Formula & Symmetry & Case & Method & Remark & Result \\
\hline
InMe3 adsorbed on amorphous SiO2 with 2.1 OSiMe3 and 2.1 OH per nm² & - & coverage 0.69 per nm², intact & r2SCAN+rVV10 & distant slab atoms move, so it may depend on the cell's size; one small patch, and a learned potential made the glass; the surface is metastable, as it has a lower form & Q$_{Bader}$(adsorbate), net -0.02 e; vacuum level shift upon adsorption 0.27 eV \\
the gas-phase dissociative ionization e⁻ + GaEt2 → GaEt + C2H5⁺ + 2 e⁻ & - & - & r2SCAN-D4//ωB97X-D3(BJ) & not checked against measurements & thermochemical threshold at 0 K 9.54 eV \\
amorphous indium-zinc oxide (1:5 In:Zn) & - & O atom (bonded to 1 In and 3 Zn; 3.04 Å from the defect) at an O vacancy holding one H (charge -1; as H on metal; the missing O was bonded to 1 In and 3 Zn; nearest metals Zn at 1.8 Å, Zn at 2.2 Å, In at 2.3 Å, Zn at 2.5 Å and Zn at 3.1 Å) & HSE06 on r2SCAN geometries & such values missed their lab check; a learned potential made the glass; it may ionize in a larger cell; metals trap two of the electrons, and in HSE06 such forms are almost never as stable as charge +1 & C_Q(¹⁷O) -2.75 MHz \\
amorphous TiO$_2$ with 4.1 OH/nm² & - & reaction O-H* + Ru(C6H6)(chd) → O-Ru(chd)(C6H6·H)* (Ru(C6H6)(chd) = (benzene)(1,3-cyclohexadiene)ruthenium), 1.46 nm² cell, gas at 10 Pa & transition-state theory on r2SCAN+rVV10 & this method missed its lab check on sticking probabilities; a lower path may exist; one patch of a glass that a learned potential made; with estimated vibrations & log10 A (s⁻¹), reaction from the adsorbed state, 250 °C 11.8; log10 of the first-order rate constant for reaction of the adsorbed species, in s⁻¹, at 250 °C -0.9 \\
AlCl3/θ-TaN(0001) with a full monolayer of NH on the next-layer N positions & - & coverage 1.12 per nm², intact & rev-vdW-DF2 & an idealized termination; a bond of the surface opens & shortest Al-N bond length between adsorbate and surface 1.86 angstrom \\
bilayer of WSSe (Se-W-S from the bottom) on WSSe (S-W-Se from the bottom) in AbA CbC stacking & - & sites lettered from the bottom, anions in capitals & HSE06-D3(BJ) on r2SCAN+rVV10 geometries & not checked against measurements; sensitive to the layer spacing, which this method didn't relax & stacking energy relative to AbA BaB 44.72 meV per unit cell \\
tetragonal (P42/nmc) ZrO2 with Gd on 6.25% of the cation sites and compensating vacancies on 1.56% of the O sites & - & clamped to the polar phase's (111) plane at +2% biaxial strain, in its own lowest orientation, one quasi-random Zr30Gd2O63 cell & HSE06 on r2SCAN+rVV10 geometries & not checked against measurements; the tetragonal cell is distorted, and is tetragonal only on average; 4f levels left out & theoretical E$_g$ (counting any defect levels) 5.56 eV \\
hydroxylated monoclinic ZrO$_2$($\bar{1}$11) facet bearing 4.5 bridging OH groups per square nanometer & - & reaction [C2H5O]* + Hf(NMe2)4 → NMe2* + [C2H5O]Hf(NMe2)3 (Hf(NMe2)4 = tetrakis(dimethylamido)hafnium) at a full inhibitor layer of ethanol (bound by EtOH + OH* → C2H5O* + H2O; 4.5 per nm²), 1.33 nm² cell, gas at 10 Pa & transition-state theory on r2SCAN+rVV10 & not checked against measurements; from a constrained structure, not a true saddle; other bonds change too; with estimated vibrations & log10 of the rate constant of the reverse reaction in s⁻¹ at 250 °C 7.6 \\
gas-phase reaction SiH3(NHEt) → SiH3(NH2) + C2H4 & - & - & transition-state theory on r2SCAN-D4//PBE0-D3(BJ) & not checked against measurements & log10 of the first-order rate coefficient at the high-pressure limit, in s⁻¹, at 200 °C -18.4; log10 of the first-order rate coefficient at the high-pressure limit, in s⁻¹, at 300 °C -12.8; log10 of the first-order rate coefficient at the high-pressure limit, in s⁻¹, at 400 °C -8.9 \\
V_O near the GeO$_2$/Ge(001) interface & - & 1.5 Å into the amorphous GeO2 from interface 1, at a site bonded to 2 Ge, Fermi level at the VBM of Ge, against O2 molecules & HSE06 & one site in one model; not checked against measurements & formation energy (q = 0) 2.80 eV \\
substitutional Cl at the O site in a-InGaZnO with In:Ga:Zn = 1:2:1 & - & at an O site originally bonded to Ga at 1.84 Å, Ga at 1.93 Å, In at 2.10 Å, Zn at 2.30 Å & HSE06 (relaxed in HSE06) & a learned potential made the glass; not checked against measurements; one site in one model; the ion has left its site, so it's more like an interstitial near a neutral vacancy; includes a lasting rearrangement of the glass & E$_{CBM}$ - E(+/-) -0.43 eV \\
gaseous SeCl(NCO) & - & name: chloro(isocyanato)selenium & CCSD(T)//ωB97X-D3(BJ) & not checked against measurements & ionisation energy (vertical) 9.19 eV; adiabatic ionisation potential (AIP) 9.04 eV; electron affinity (vertical) 0.66 eV; electron affinity (adiabatic) 2.28 eV; VDE of the anion 3.85 eV \\
*CH$_3$NHCH$_2$ → *CH$_3$NHCH + *H on the Al/Co-terminated CoAl(110) facet & - & - & optB88-vdW//rev-vdW-DF2 & not checked against measurements & reaction energy for separately adsorbed reactants and products -0.28 eV \\
bare Ru(0001) & - & reaction RuCpEt(CO)2 → Ru(C5H5)Et(CO)* + CO* (RuCpEt(CO)2 = dicarbonyl(cyclopentadienyl)(ethyl)ruthenium) at a full inhibitor layer of (dimethylamino)trimethylsilane (bound by SiMe3(NMe2) → SiC5H14N* + ½ H2; 1.9 per nm²), less one molecule per cell,, 1.57 nm² cell & r2SCAN+rVV10 & not checked against measurements & ΔE‡ relative to the separated reactants -2.79 eV; E$_{TS}$ − E$_{IS}$, with the adsorbed state as initial state (IS) 0.48 eV; increase in TS energy caused by the inhibitor, relative to the uninhibited surface, each at its best site 0.38 eV; reaction energy with the products still adsorbed, referenced to the separated reactants -3.38 eV \\
SF$_6$ on Mo(110) with one threefold-hollow O per two surface Mo atoms in a (2×1) arrangement & - & coverage 0.89 per nm², intact & r2SCAN+rVV10 & not checked against measurements; at best metastable, as a reacted form is lower in r2SCAN+rVV10 & adsorbate binding energy E$_b$ (more negative = stronger binding) -0.33 eV \\
B2 RuHf & Pm$\bar{3}$m & r2SCAN structure & r2SCAN with spin–orbit coupling + Boltzmann transport with a constant mean free path & the same calculation in r2SCAN missed its lab check & apparent carrier density 1/(e·abs(⟨R$_H$⟩)) at 295 K 1.51 ×10²² cm⁻³; μ$_{Hall}$/ℓ (T = 295 K, MFP ℓ in nm) 1.72 cm2/V·s \\
cleavage of the Ge–Ge bond in Ge(GeH$_3$)$_2$F-GeH$_3$ (Ge cluster model) by HF in aqueous solution & - & 3 further explicit waters, etchant at 1 mol/L, direct path with no adduct & ωB97M-V/SMD//B3LYP-D4 & this method missed its lab check & electronic energy of the reactant complex relative to the isolated reactants -29.0 kJ mol⁻¹; electronic energy of the transition state relative to the separated reactants (Ge-F forms, Ge-Ge breaks and 4 H transfers) 99.3 kJ/mol; electronic energy of the product complex relative to the isolated reactants -33.0 kJ mol⁻¹ \\
surface reaction Ir(CH$_2$CHCH$_2$)_ads → Ir(CH$_2$CCH$_2$)_ads + H_ads on single-crystal Ir(111) & - & - & RPBE//rev-vdW-DF2 & this method puts whole depositions too far uphill & reaction energy for separately adsorbed reactants and products 0.82 eV \\
WF$_6$ on an initially clean (110) surface of In$_{0.5}$Ga$_{0.5}$As & - & coverage 0.69 per nm², intact & r2SCAN+rVV10 & the alloy is an ordered stand-in & distortion energy of the surface on adsorption 0.29 eV; deformation energy of the adsorbate 1.46 eV; adsorbate-surface interaction energy E$_{int}$ at the adsorbed geometry -2.46 eV; E$_c$^nl contribution to E$_{ads}$ -0.36 eV \\
melt-quenched amorphous InGaZnO$_4$ (quench rate 3 K/ps) & - & O atom (bonded to 1 Ga and 2 Zn; to 1 Ga and 3 Zn without the defect; 1.70 Å from the defect) at interstitial H (charge +1; as a hydroxyl; nearest metals Zn at 2.5 Å, In at 2.6 Å, Ga at 2.9 Å, Zn at 2.9 Å and Zn at 3.1 Å) & LAK on r2SCAN geometries & such values missed their lab check; a learned potential made the glass; includes a lasting rearrangement of the glass & C_Q(¹⁷O) 3.10 MHz \\
free-standing (011) slab of monoclinic (P21/c) HfO$_2$ with 8 cation layers & - & with 3 × (O replaced by NH) on each face per 37 Å² cell & r2SCAN+rVV10 & not checked against measurements & mean bond length in cation plane 1 from each surface, averaged over both sides 2.090 angstrom; mean bond length in cation plane 2 from each surface, averaged over both sides 2.145 angstrom; mean bond length in cation plane 3 from each surface, averaged over both sides 2.127 angstrom; mean bond length in cation plane 4 from each surface, averaged over both sides 2.123 angstrom \\
amorphous gallium-zinc oxide (1:5 Ga:Zn) & - & Ga atom (neighbours O at 1.82, 1.83, 1.85 and 1.94 Å; nearest metal Zn at 2.99 Å; 3.6 Å from the defect) at interstitial H (charge +1; as a hydroxyl; nearest metals Zn at 2.6 Å, Zn at 2.7 Å, Zn at 2.8 Å, Zn at 3.0 Å and Zn at 3.0 Å) & LAK on r2SCAN geometries & such values missed their lab check; a learned potential made the glass; includes a lasting rearrangement of the glass & ⁷¹Ga quadrupolar coupling constant C_Q 16.1 MHz; asymmetry parameter of the nuclear quadrupole interaction 0.72 \\
gas-phase dissociation TaEtCl3 → TaEtCl2 + Cl & - & - & ωB97M-V//ωB97X-D3(BJ) & not checked against measurements; a ground state's spin is unsure & bond dissociation energy at 0 K 4.69 eV \\
TaPd2 & Immm & averaged over orientations, single crystal with fully diffuse surfaces & r2SCAN + a Boltzmann size-effect model & not checked against measurements; its bulk resistivity comes from a calculation that missed its lab check & square-wire resistivity at 295 K and 5 nm linewidth 45.4 μΩ·cm; square-wire resistivity at 295 K and 10 nm linewidth 32.0 μΩ·cm; square-wire resistivity at 295 K and 20 nm linewidth 25.1 μΩ·cm; square-wire resistivity at 295 K and 50 nm linewidth 20.9 μΩ·cm \\
the gas-phase ligand exchange Pt(CH3)2(CO)2 + SiH2Cl2 → Pt(CH3)Cl(CO)2 + SiH2ClCH3 & - & - & ωB97M-V//ωB97X-D3(BJ) & - & κ$_{Eck}$ at 100 °C for the highest-lying TS 1; κ$_{Eck}$ at 200 °C for the highest-lying TS 1; κ$_{Eck}$ at 300 °C for the highest-lying TS 1; κ$_{Eck}$ at 400 °C for the highest-lying TS 1 \\
Ag2ScAl & Fm-3m & r2SCAN structure & r²SCAN & - & Sharvin conductance per unit area through the (001) plane 0.505 ×10¹⁵ S/m²; Sharvin conductance per unit area through the (110) plane 0.521 ×10¹⁵ S/m²; Sharvin conductance per unit area through the (111) plane 0.557 ×10¹⁵ S/m² \\
freestanding (100)-oriented HfO$_2$ thin film 6 cation layers thick, cut from the ferroelectric orthorhombic Pca2_1 phase & - & polar axis c, 1×2 cell, bare, doped with 2 Al for Hf and 1 O vacancy per 51 Å² cell, dopants in the middle layers & one-shot HSE06 on r2SCAN+rVV10 orbitals and geometries & not checked against measurements; the doped film is only metastable & solution energy relative to corundum and monoclinic HfO$_2$ 1.019 eV per Al \\
amorphous In-Ga-Zn oxide (In:Ga:Zn = 2:1:2) & - & In atom (neighbours O at 2.03, 2.19, 2.23, 2.33 and 2.42 Å; H at 1.88 Å; nearest metal Ga at 2.96 Å; 1.88 Å from the defect) at an O vacancy holding one H (charge -1; as H on metal; the missing O was bonded to 3 In and 1 Ga; nearest metals Ga at 1.6 Å, In at 2.2 Å, In at 2.4 Å, In at 2.5 Å and Ga at 3.4 Å) & HSE06 ΔSCF on r2SCAN geometries & not checked against measurements; a learned potential made the glass; the structure isn't a minimum in HSE06; it may ionize in a larger cell; metals trap two of the electrons, and in HSE06 such forms are almost never as stable as charge +1; without the cell's charged background, about 0.2 eV higher per unit of positive charge & In 3d core-level shift (CLS) from the mean In binding energy in the pristine film -0.09 eV \\
O on S's site in free-standing monolayer 2H-MoS2 & - & - & HSE06 & a lower bound, as the guest's own compounds aren't counted; not checked against measurements & formation energy of the neutral defect under Mo-rich conditions, with μ_O referenced to O$_2$ gas -2.48 eV; formation energy of the neutral defect under S-rich conditions, with μ_O referenced to O$_2$ gas -1.01 eV \\
Rh & Fm-3m & Os on Rh's site at the coherent twin boundary on (111) & RPBE on r2SCAN geometries & not checked against measurements & segregation energy at the site closest to the fault plane (negative = bound) -0.033 eV \\
freestanding (100)-oriented Hf$_{0.5}$Zr$_{0.5}$O$_2$ thin film 6 cation layers thick, cut from the ferroelectric orthorhombic Pca2_1 phase & - & polar axis c, Hf and Zr in alternate planes, with 1 × (O added as a peroxide) on each face per 26 Å² cell & r2SCAN+rVV10 & not checked against measurements; the k-mesh can miss a band edge & electron affinity (EA) based on the bulk conduction band edge, on the face with positive polarisation charge 3.16 eV; EA (bulk band edge, negative polar face) 3.34 eV \\
C2H4 adsorbed on amorphous Si3N4 with 4.3 NH2 and 4.3 NH per nm² & - & coverage 0.86 per nm², reacted: 1 of its C on 1 Si, 1 of its C on 1 N, inserted into a surface bond, and in the surface 1 Si-N bond opened & r2SCAN+rVV10 & not checked against measurements; one small patch, and a learned potential made the glass; the surface is metastable, as it has a lower form; other products may be lower & energy of reactive adsorption from the gas phase, negative for exothermic adsorption -0.56 eV \\